Simulation summary

Sb2SeTe2, sheet, two layers, turned 180°, Te over Se; PBE+D3(BJ); interlayer binding energy of the bilayer 0.236 J/m²
InSe, two-dimensional structure, two stacked monolayers, same orientation, selenium over hollow sites; LDA; interlayer binding energy of the bilayer 0.164 J/m²
Ga₂TeSe, two-dimensional structure, two monolayers stacked with a 180° twist, tellurium over hollow sites; MACE-MPA-0+D3(BJ) (machine-learned potential); interlayer binding energy of the bilayer 0.347 J/m²
GeSSe, two-dimensional structure, 2L, parallel, top-layer Se over bottom-layer Ge; SevenNet-l3i5+D3(BJ) (machine-learned potential); interlayer binding energy of the bilayer 0.314 J/m²
MoTe2, sheet, two layers, parallel, Te over a hollow; LDA; interlayer binding energy of the bilayer 0.226 J/m²
InS, two-dimensional structure, bilayer, 180° twist, S on top of S; PBE+D3(BJ); interlayer binding energy of the bilayer 0.180 J/m²
WSeTe, sheet, two layers, parallel, Se over W; rev-vdW-DF2 (remark: doubtful); interlayer binding energy of the bilayer 0.367 J/m²
InTe, two-dimensional structure, bilayer, 180° twist, Te on top of Te; PBE+D3(BJ); interlayer binding energy of the bilayer 0.176 J/m²
CdCl2, sheet, two layers, parallel, Cl over Cl; PET-OMat-S+D3(BJ) (machine-learned potential); interlayer binding energy of the bilayer 0.117 J/m²
Bi₂Se₃, two-dimensional structure, bilayer, 180° twist, Se on top of Se; PBE+D3; interlayer binding energy of the bilayer 0.194 J/m²
Sb₂Se₂Te, two-dimensional structure, bilayer, one layer rotated by 180°, Se directly above Sb; SevenNet-l3i5+D3(BJ) (machine-learned potential); interlayer binding energy of the bilayer 0.404 J/m²
BeSiCS, two-dimensional structure, parallel-stacked bilayer, S on top of S; PBE+D3(BJ); interlayer binding energy of the bilayer 0.391 J/m²
In₂TeSe, two-dimensional structure, two stacked monolayers, same orientation, selenium over hollow sites; SevenNet-l3i5+D3(BJ) (machine-learned potential); interlayer binding energy of the bilayer 0.253 J/m²
GaSe, two-dimensional structure, bilayer, one layer rotated by 180°, Se directly above Ga; PBE+D3(BJ); interlayer binding energy of the bilayer 0.291 J/m²
ScSbSe2Te, sheet, two layers, parallel, Te over a deeper Se; PBE+D3(BJ); interlayer binding energy of the bilayer 0.427 J/m²
BiSbSeTe₂, two-dimensional structure, 2L, parallel, top-layer Te over bottom-layer Se; MACE-MPA-0+D3(BJ) (machine-learned potential); interlayer binding energy of the bilayer 0.450 J/m²
BiSbTe₃, two-dimensional structure, two monolayers stacked with a 180° twist, tellurium above deeper-lying tellurium; PET-OMAD-S+D3(BJ) (machine-learned potential); interlayer binding energy of the bilayer 0.676 J/m²
MoSTe, sheet, two layers, parallel, S over Mo; PBE+D3(BJ); interlayer binding energy of the bilayer 0.596 J/m²
PtSe₂, two-dimensional structure, 2L, parallel, top-layer Se over bottom-layer Pt; PBE+D3(BJ); interlayer binding energy of the bilayer 0.443 J/m²
SnS₂, two-dimensional structure, two monolayers stacked with a 180° twist, sulfur above deeper-lying sulfur; PET-OMAD-S+D3(BJ) (machine-learned potential); interlayer binding energy of the bilayer 0.472 J/m²
PbI₂, two-dimensional structure, 2L, parallel, top-layer I over bottom-layer Pb; r²SCAN+D3(BJ); interlayer binding energy of the bilayer 0.158 J/m²
InGaSSe, sheet, two layers, turned 180°, Se over S; PBE+D3(BJ); interlayer binding energy of the bilayer 0.197 J/m²
PbSe, two-dimensional structure, two monolayers stacked with a 180° twist, lead over hollow sites; rev-vdW-DF2; interlayer binding energy of the bilayer 0.299 J/m²
WS₂, two-dimensional structure, 2L, parallel, top-layer S over bottom-layer W; MACE-MPA-0+D3(BJ) (machine-learned potential); interlayer binding energy of the bilayer 0.607 J/m²